{"formula": "indium zinc oxide (amorphous, 1 In per 1 Zn)", "case": "O atom (neighbours Zn at 1.92 Å (which has 4 O), Zn at 2.02 Å (4 O), In at 2.13 Å (6 O), Zn at 2.45 Å (5 O); 2.28 Å from the defect) at an O vacancy (charge 0; the missing O was bonded to 1 In and 3 Zn; nearest metals In at 1.5 Å, Zn at 1.7 Å, Zn at 2.4 Å, Zn at 2.4 Å and In at 3.4 Å), 1 eV broadening, energies calibrated against the measured ZnO peak", "xc": "LAK with a full core hole on r2SCAN geometries", "remark": "such values missed their lab check; a learned potential made the glass", "onset of the O K-edge absorption (where the cross-section reaches 0.25 Mb) [eV]": 531.39, "centroid of the O K-edge absorption (over 528 to 548 eV) [eV]": 538.28, "peak energy of the O K-edge absorption (1st of 3 peaks) [eV]": 533.4, "peak energy of the O K-edge absorption (2nd of 3 peaks) [eV]": 537.4, "peak energy of the O K-edge absorption (3rd of 3 peaks) [eV]": 545.7}
{"formula": "clean GaN(0001)-2×2 with Ga adatoms", "case": "neutral Al atom on Ga's site, 1.05 nm² cell", "xc": "RPBE//r2SCAN+rVV10", "remark": "r2SCAN+rVV10 missed its lab check", "segregation energy from the fifth atomic layer to an adatom's place (negative if favourable) [eV]": 2.26, "segregation energy from the fifth atomic layer to the top atomic layer (a site that bears an adatom) (negative if favourable) [eV]": 0.61, "segregation energy from the fifth atomic layer to the top atomic layer (a threefold site) (negative if favourable) [eV]": 0.39, "segregation energy from the fifth atomic layer to the third atomic layer (negative if favourable) [eV]": -0.09}
{"formula": "reaction Zr(CH3NCH2)(N(CH3)2)3* → Zr(N(CH3)2)3* + CH3NCH2* on Si-terminated ZrSi2(021) (axes c < a < b)", "xc": "r2SCAN+rVV10//rev-vdW-DF2", "remark": "this method puts whole depositions too far uphill", "reaction energy (each species adsorbed separately) [eV]": 0.13}
{"formula": "wurtzite AlN with 4.17% Sr and 4.17% Zr on the cation sublattice", "case": "fully relaxed, single Al44Sr2Zr2N48 SQS, single domain", "xc": "r2SCAN+rVV10", "remark": "not checked against measurements", "elastic constant C11 [GPa]": 354, "elastic constant C12 [GPa]": 138, "elastic constant C13 [GPa]": 114, "elastic constant C33 [GPa]": 329, "elastic constant C44 [GPa]": 106}
{"formula": "the gas-phase dissociative electron attachment e⁻ + Pd(allyl)2 → Pd(allyl) + allyl⁻", "xc": "PBE0-D3(BJ)//ωB97X-D3(BJ)", "remark": "not checked against measurements", "thermochemical threshold energy at 0 K [eV]": 2.52}
{"formula": "5-layer stack of WSe2 in AbA BcB CaC BcB CaC stacking", "case": "registry given bottom first, anions in caps", "xc": "HSE06 on r2SCAN+rVV10 geometries", "remark": "not checked against measurements", "theoretical band gap [eV]": 1.64}
{"formula": "indium zinc oxide (amorphous, 2 In per 1 Zn)", "case": "O atom (neighbours Zn at 1.96 Å (which has 4 O), In at 2.12 Å (4 O), In at 2.19 Å (6 O), In at 2.56 Å (6 O); 2.78 Å from the defect) at an O vacancy holding one H (charge +1; as H on metal; the missing O was bonded to 3 In; nearest metals In at 1.8 Å, In at 2.1 Å, In at 3.5 Å, In at 3.6 Å and In at 3.6 Å)", "xc": "LAK on r2SCAN geometries", "remark": "such values missed their lab check; a learned potential made the glass; includes a lasting rearrangement of the glass", "quadrupole coupling C_Q of ¹⁷O [MHz]": -2.75, "field-gradient asymmetry η": 0.19}
{"formula": "monoclinic (P21/c) ZrO2 with Sc on 3.12% of the cation sites and V on 3.12% of the cation sites", "case": "stress-free, one quasi-random Zr30ScVO64 cell", "xc": "DFT (PBEsol)", "remark": "not checked against measurements", "theoretical band gap (counting any defect levels) [eV]": 1.76}
{"formula": "Ag substituting for Ru in amorphous Ru80P20", "case": "site average", "xc": "r2SCAN meta-GGA", "remark": "not checked against measurements; a learned potential made the glass; sites were chosen for an easy hop of the host's atom", "binding energy to a neighbouring Ru vacancy (positive if they attract) [eV]": 0.42, "barrier to hop into a neighbouring Ru vacancy [eV]": 0.66}
{"formula": "second transition state in the aqueous cleavage of the Si-O bond of SiF3-OGe(OH)3 (a cluster model of SiGe's oxide) by OH⁻", "case": "3 further explicit waters, etchant at 1 mol/L, associative path; at this point: Si-O forms", "xc": "ωB97M-V/SMD//B3LYP-D4", "Si-O Wiberg bond order (bond to the leaving group)": 0.59, "intrinsic atomic orbital charge on the central Si [e]": 1.98, "intrinsic atomic orbital charge on the leaving O [e]": -0.97, "Si-O Wiberg bond order (forming bond)": 0.08}
{"formula": "amorphous In-Ga-Zn oxide (In:Ga:Zn = 2:1:1)", "case": "O atom (bonded to 1 In, 1 Ga and 1 Zn at 1.84 to 2.27 Å), defect-free, quenched sample 1", "xc": "r2SCAN meta-GGA", "remark": "such values missed their lab check; a learned potential made the glass", "quadrupole coupling C_Q of ¹⁷O [MHz]": 3.78, "field-gradient asymmetry η": 0.79}
{"formula": "β-Si3N4", "case": "H interstitial next to a substitutional B impurity at the Si site (H_i–B_Si), charge 0, atom: N with 3 Si at 1.75 Å, 2.0 Å from the defect", "xc": "PBEsol ΔSCF on r2SCAN geometries", "remark": "such values missed their lab check", "core-level N 1s binding-energy shift (relative to the same site in the perfect crystal) [eV]": 0.19, "core-level N 1s binding-energy shift (relative to the mean over N's sites in the perfect crystal) [eV]": -0.10}
{"formula": "PtSi", "sg": "Pnma", "case": "vacancies created by randomly removing Pt atoms, concentration 12% on the platinum sublattice, 6.0 per 100 sites overall, frozen ions, orientationally averaged", "xc": "r2SCAN + Kubo-Greenwood on PBEsol geometries", "remark": "not checked against measurements; the perfect host distorts too; part may come from the host's own distortion", "residual resistivity [μΩ cm]": 143, "residual resistivity per defect concentration [μΩ cm per % of sites]": 24}
{"formula": "HfAl", "sg": "Cmcm", "case": "Al self-interstitial (Al_i)", "xc": "PBEsol + transition-state theory with r2SCAN vibrations", "remark": "the same calculation in r2SCAN missed its lab check on diffusion in compounds", "log10 of the defect's own diffusion coefficient in cm²/s at 300 °C (along b)": -13.9}
{"formula": "individual Mo ad-atom on Mo(110) whose topmost layer has one in four atoms replaced by Ni", "xc": "transition-state theory on PBEsol with r2SCAN+rVV10's prefactor", "remark": "not checked against measurements; the added element's arrangement is assumed; the prefactor is assumed, and may be tenfold off", "rate per path of exchange with a surface atom (25 °C) [s⁻¹]": 1.1e-06, "rate per path of exchange with a surface atom (100 °C) [s⁻¹]": 0.0056, "rate per path of exchange with a surface atom (250 °C) [s⁻¹]": 93, "rate per path of exchange with a surface atom (400 °C) [s⁻¹]": 20000}
{"formula": "monoclinic ZrO2", "case": "substitutional Os impurity at the Zr site (Os_Zr), overall spin moment 3 μB when the defect charge is +1, 2 μB when it is 0", "xc": "r2SCAN meta-GGA", "mass-weighted displacement ΔQ between the charge states (+1/0) [amu^½ Å]": 1.33, "largest displacement of an atom between the charge states (+1/0) [Å]": 0.13}